DFT results

| Formula | Symmetry | Case | Functional | Remark | Typical distance from Al to the nearest Al [Å] | Typical distance from Al to the nearest Zr [Å] | Typical distance from Zr to the nearest Zr [Å] |
|---|---|---|---|---|---|---|---|
| Zr4Al3 | P6/mmm, hexagonal | atomic site-swapping disorder, degree of long-range order η = 0.01, 1 for perfect order, 0 for a random alloy | PBEsol | the lattice partly rebuilt itself on relaxing; a cell changed shape, which a film might not allow | 2.65 | 2.81 | 2.93 |